First-principles data

antipolar Pbca phase of HfO2 with 3.12% cation-site La and 1.56% anion-site H substitution, relaxed lattice parameters and positions (zero stress), one Hf31LaO63H SQS, no configurational averaging by r2SCAN+rVV10 → mean net Bader charge of La 2.12 e, mean net Bader charge of Hf 2.73 e, mean net Bader charge of O -1.36 e, mean net Bader charge of H -0.63 e